When La2Sc2SnSi [I4mm, no. 107] is calculated with MACE-MPA-0 (machine-learned potential), the volume is 27 Å³/atom.
We ran DFT-PBE on Zr10Al3Sb3 [P-62m, no. 189] (+1.2% isotropic strain within the (0001) plane) and found that its volume is 22 Å³/atom.
When stannite-type Cu2CdSiTe4 is calculated with DFT-r2SCAN, the volume is 28 Å³/atom.
When ScTi4AlN2 [P-6m2, no. 187] is calculated with MACE-MPA-0 (machine-learned potential), the volume is 14 Å³/atom.